Calculations on a (010) slab of Ca₂AlBiO₆ (space group P2₁/c, #14) (slab thickness = 11.1 Å) with r²SCAN+D3(BJ)-ATM yield a theoretical band gap of 0.9 eV.
Calculations on Ga_{B} in Ta₃B₂ (space group P4/mbm, #127) (Ga doping level: 12.5%) with DFT (r2SCAN) yield a lattice constant a of 6.273 Å, a lattice constant c of 3.318 Å, a mean distance from the doped site to its nearest neighbour of 2.122 Å and a change in volume per atom of 3.900 %.
With DFT (r2SCAN), we obtain for Oᵢ⁰ in BaCu (space group R3̄m, #166) (28-atom simulation cell) a largest shift of a host atom of 0.389 Å.
With DFT (r2SCAN), we obtain for Ni_{Pt} (11-fold site) in Pt₂Ge (space group P31m, #157) (on 1 of 18 sublattice sites) a substitution energy of 0.3 eV.
Calculations on a (010) slab of Fe₅Zn (space group Cmmm, #65) (slab thickness = 5.9 Å) with MS-PBEl (remark: doubtful: it includes the strain energy of another functional's geometry) yield a surface energy of 2.7 J/m².
With DFT (PBEsol), we obtain for a (001) slab of Sn₄S₅ (space group I4/m, #87) (slab thickness = 8.3 Å) a work function of 4.6 eV.
With DFT (r2SCAN), we obtain for a (100) slab of BaAuAl₂Ge (space group I4mm, #107) (slab thickness = 13.3 Å) a density of states within about 0.2 eV of the Fermi level of 0.428 states/eV per atom.
Calculations on the (10-10) surface of Sc3NiAl3Si2 (space group P-62m) (22.7 Å film) with DFT (r2SCAN) yield a mean distance to the nearest neighbour of 2.580 Å, a distance between the film's outermost nuclei of 21.49 Å and a shortest distance between two atoms of 2.483 Å.
With MACE-MPA-0+D3(BJ) (machine-learned potential), we obtain for V_{Hg}⁰ in SrHgO₂ (space group R3̄m, #166) (28-atom cell, μ_i = μ_i(pure element)) a defect formation energy of 3.1 eV.
Calculations on Zn₄S₂SeTe (space group P3m1, #156) with DFT (PBEsol) yield a theoretical widest gap near the Fermi level of 0.266 eV and a theoretical gap between filled and empty levels of 0.266 eV.
Calculations on a (110) slab of VNi (space group P4/nmm, #129) (slab thickness = 10.4 Å) with hybrid DFT (HSE06) yield a theoretical band gap of 0.0 eV.
Calculations on Ba₄Sr₂N₃H₃ (space group C2/m, #12) with DFT (PBEsol) yield a hole mass (harmonic mean over directions) of 1.029 m_e, a shear modulus (Hill average) of 22.16 GPa, a Young's modulus (Hill average) of 55.34 GPa, a highest zone-centre vibration of the computed cell of 743.8 cm⁻¹, an energy of mixing from Ba2NH and Sr2NH in the P-3m1 structure of 2.714 meV/atom and a Poisson's ratio (Hill average) of 0.249.
Calculations on a neutral N vacancy (site 3 of 5) in Nb5WCN5 (space group Cm) (36-atom cell, from the pure elements) with DFT (r2SCAN) yield a defect formation energy of 3.1 eV.
With hybrid DFT (HSE06), we obtain for AlB2P3 (space group P3m1) a theoretical widest gap near the Fermi level of 0.721 eV and a theoretical gap between filled and empty levels of 0.721 eV.
With DFT (PBEsol), we obtain for SrMgHfZrSb₄ (space group P1̄, #2) an energy of mixing from Mg2HfZrSb4 and Sr2HfZrSb4 in the P2/m structure of 23.75 meV/atom.
With HSEsol, we obtain for a (100) slab of Co₂PtNi₈ (space group C2/m, #12) (slab thickness = 18.4 Å) a density of states within about 0.2 eV of the Fermi level of 0.239 states/eV per atom, a spin polarisation near the Fermi level of -8.03 % and a largest spin moment on one atom of 2.343 μB.
Calculations on Cl_{Te} in BeTe (space group F4̄3m, #216) (on 1 of 27 sublattice sites) with PET-OMat-S (machine-learned potential) yield a substitution energy of 0.4 eV.
Calculations on the (100) surface of SrLa7 (space group Immm) (9.2 Å film) with vdW-DF2 (remark: doubtful: it includes the strain energy of another functional's geometry) yield a surface energy of 0.9 J/m².
Calculations on Hf₃TiPd₂ (space group P4mm, #99) with hybrid DFT (HSE06) yield a theoretical band gap of 0.0 eV.
Calculations on Mg_{Pd}⁰ in Mg₅Pd (space group P4/mmm, #123) (24-atom simulation cell) with DFT (r2SCAN) yield a mean outward shift of the defect site's first shell of neighbours of 0.133 Å and a largest shift of a host atom of 0.133 Å.
With hybrid DFT (HSE06), we obtain for a (0001) slab of Fe₂Ga₃ (space group P3̄m1, #164) (slab thickness = 14.6 Å) a net moment of 1.1 μB per atom.
With SevenNet-0 (machine-learned potential), we obtain for Ta₂Nb₅MoAsP₇ (space group P1, #1) (two widely spaced dopants) an interaction energy of the pair (negative for attraction) of -0.053 eV.
Calculations on RuRhCoAl₃ (space group P3m1, #156) with DFT (PBEsol) yield a volume of 13 Å³ per atom.
Calculations on Sn_{In} (site 1 of 3) in PdIn₆ (space group P4/mmm, #123) (on 1 of 24 sublattice sites) with BEEF-vdW yield a density of states within about 0.4 eV of the Fermi level of 0.464 states/eV per atom.